Simulation summary

## Cs2BiSbTe4 [Pm], 1 + 1 superlattice
rMS-RPBEl results
remark: doubtful
orientationally averaged effective hole mass (harmonic average): 1.369 m0